Simulation summary

crystal	case	theory	remark	Fermi level above the amorphous InGa3Zn2O8 VBM at which charge states +3 and +2 have equal formation energy [eV]
O-deficient site (V_O) with added N close to the a-Al2O3/a-InGa3Zn2O8 interface	a-Al2O3 side of interface 1, d = 1.2 Å	TASK	one site in one model; the glass itself may hold the carrier; includes a wider rearrangement of the stack; the same calculation in HSE06 missed its lab check	0.54